{"formula": "cubic Si₅C₃", "sg": "P4̄3m", "xc": "DFT (PBE)", "cell volume per atom [Å³/atom]": 13}
{"formula": "monoclinic ordered AlAs₀.₅Sb₀.₅", "sg": "Cm", "xc": "DFT (PBEsol)", "cell volume per atom [Å³/atom]": 20}
{"formula": "VMo4", "sg": "Fmmm", "xc": "MACE-MPA-0 (machine-learned potential)", "cell volume per atom [Å³/atom]": 15}
{"formula": "orthorhombic Ti₂Ni₂GePt", "sg": "Pmn2₁", "xc": "DFT (PBE)", "cell volume per atom [Å³/atom]": 15}
{"formula": "rhombohedral ordered PbSe₀.₅Te₀.₅", "sg": "R3̄m", "xc": "DFT (PBEsol)", "cell volume per atom [Å³/atom]": 31}
{"formula": "trigonal TaGeSi", "sg": "P3₂12", "xc": "PET-MAD-S 1.6 (machine-learned potential)", "cell volume per atom [Å³/atom]": 15}
{"formula": "trigonal Cs₃BiSbBr₉", "sg": "P3m1", "xc": "DFT (PBE)", "cell volume per atom [Å³/atom]": 42}
{"formula": "monoclinic MgInAl₁₀", "sg": "C2/m", "xc": "DFT (PBE)", "cell volume per atom [Å³/atom]": 18}
{"formula": "trigonal ordered TaSe₁.₅S₀.₅", "sg": "P3m1", "xc": "PBE+D3(BJ)", "cell volume per atom [Å³/atom]": 20}
{"formula": "monoclinic ordered ZnSn₀.₇₅Ge₀.₂₅O₃", "sg": "Cm", "xc": "rigid-ion Morse (force field)", "cell volume per atom [Å³/atom]": 16}
{"formula": "trigonal GaBNP", "sg": "P3m1", "xc": "DFT (PBE)", "cell volume per atom [Å³/atom]": 12}
{"formula": "monoclinic ordered Hf₀.₂₅Zr₀.₂₅Ti₀.₅Si₂", "sg": "Cm", "xc": "MACE-MPA-0 (machine-learned potential)", "cell volume per atom [Å³/atom]": 15}